DFT results

compound; symmetry; case; functional; remark; result
orthorhombic CaBiO2I; Cmcm; -; DFT-PBEsol; doubtful; mh* (harmonic average over directions) 1.569 mₑ
Ti3AlC; Pm-3m; -; DFT-PBEsol; -; density of electronic states g(E) within roughly 0.4 eV on either side of the Fermi level 0.664 states/eV per atom
orthorhombic InPd4Sb3 (indium palladium antimonide); Imm2; (100) slab, t_film = 8.1 Å; DFT-r2SCAN; -; "mean distance to the closest neighbouring atom 2.637 Å; film thickness t from the outermost nuclear positions 6.361 Å; minimum interatomic distance 2.586 Å"
orthorhombic Pt2Cu intermetallic; Cmcm; (100) slab, t_film = 3.8 Å; SevenNet-l3i5 (machine-learned potential); -; specific surface energy 1.61 J/m2